First-principles data

NiCu3 (space group Cmmm)
functional: r²SCAN, from the optical spectrum
plasma frequency ω_p of the free electrons: 7.03 eV